Calculated properties

Calculations on NbSnSSe3 (space group P3m1) with optB88-vdW yield a ΔHf of -0.48 eV per atom.

Calculations on ordered SrS0.25Se0.75 (space group P4/mmm) with PET-OMat-S (machine-learned potential) yield an atomic volume of 30.4 A^3/atom.

With PBEsol, we obtain for Al3AsTe2 (space group C2/m) an atomic volume of 22.0 A^3/atom.

Calculations on ordered In0.75Ga0.25P0.75As0.25 (space group Pmm2) with PBEsol yield a ΔHf of -0.23 eV per atom.

With PBEsol, we obtain for Ti6AgAl (space group P-6m2) (remark: doubtful) a bulk resistivity at room temperature of 171.3 uOhm cm.

Calculations on perovskite Sc3AlN with rSCAN yield a DOS within ~0.4 eV of EF of 0.438 states/eV per atom.

With LDA, we obtain for CoAuCu (space group P3m1) (+3% biaxial strain in the (11-20) plane) a net spin moment of 0.55 μB/atom.

Calculations on CaZrN2 (space group R-3m) (at 1.5 GPa) with r²SCAN yield a calculated smallest direct gap of 1.459 eV.

With optPBE-vdW, we obtain for ordered In0.25Ga0.75P0.75Sb0.25 (space group P3m1) (+0.8% biaxial strain in the (11-20) plane) an atomic volume of 25.0 A^3/atom.

With PBEsol, we obtain for In4Al2P3Sb3 (space group P3m1) (+0.8% uniaxial strain along [11-20]) an atomic volume of 28.1 A^3/atom.

Calculations on B4PBiSb2 (space group R3m) with N12 (remark: doubtful: the gap is so narrow that the bands may be inverted) yield a me* of 0.39 m0.

With evGW@r²SCAN, we obtain for ordered Rb0.5K1.5ZnAsH (space group Pm) a calculated Eg of 3.22 eV.

With r²SCAN-L, we obtain for Sc3Cu2Al (space group P4/mmm) a ΔHf of -0.35 eV per atom.

With r²SCAN, we obtain for V4SiSnC2 (space group P-6m2) (remark: without LO-TO splitting) a maximum zone-center phonon frequency (no LO-TO splitting) of 650 1/cm.

With TM, we obtain for Ge2S3 (space group C2/m) (remark: doubtful: it includes the strain energy of another functional's geometry) a ΔHf of -0.32 eV per atom.

With PBEsol, we obtain for BaZn2GeAl (space group I4mm) a B0 of 58 GPa.

Calculations on BaMgCu2V2O8 (space group P-3) with HSE06 yield a lowest q = 0 optical phonon frequency ν_opt (minus sign if imaginary) of 62.10 1/cm.

With r²SCAN, we obtain for MnPbO3 (space group R-3) a density of 6.526 g/cm3, an average distance from each atom to its closest neighbor of 1.953 Å, a cell length a of 4.996 Å and an average distance from the Pb site to its 6 nearest neighbors of 2.777 Å.

With EAM (force field), we obtain for CoPtCu (space group P4/nmm) a shear modulus (VRH average) of 51.83 GPa, a VRH Young's modulus of 141.5 GPa, a C11 of 260.9 GPa, a C12 of 119.7 GPa, a C13 of 158.2 GPa and a C33 of 185.7 GPa.

With PET-MAD-S 1.6 (machine-learned potential), we obtain for AgAuIn2Bi2 (space group F222) a ΔHf of 0.01 eV per atom.

Calculations on ordered Si0.5Ge0.5N (space group Pmn2_1) with AFQMC yield a cohesive energy of the solid of 5.138 eV per atom.

With r²SCAN, we obtain for Al5P4As (space group I-4m2) an atomic volume of 20.9 A^3/atom.

With PET-OMat-S (machine-learned potential), we obtain for zinc titanium nitride (space group I-42d) (+4.5% biaxial strain in the (001) plane, other dimensions held) a strain energy Es of 44.99 meV per atom and a ⟨σ∥⟩ (tension positive) of 11.87 GPa.

Calculations on ZnHg4SSe4 (space group Imm2) with HISS yield a me* of 0.05 m0.